Calculated properties

* W at the coincidence interface of Ru(0001) with two sheets of graphene, one solute atom per 0.82 nm², matched at 13:16 surface cells, rotated by 13.9°, graphene strained by -1% and -1%: r2SCAN+rVV10 (remark: not checked against measurements; an idealized interface, with no sites tried inside the graphene) E_seg,FS (solute, bulk Ru substitutional site to Ru fracture surface, negative if bound) -0.35 eV
* Ti segregant at the N-terminated Ru(0001)/TiN(111) coincidence interface, interfacial solute density of one atom per 1.01 nm², 16:13 surface cells in coincidence at 13.9°, TiN side strained by 0.3% and 0.3%: r2SCAN meta-GGA (remark: not checked against measurements; an idealized interface, with no sites tried inside the TiN) ΔE_seg (free surface) for a solute moving from a bulk Ru substitutional site onto the TiN fracture surface, negative if bound -2.76 eV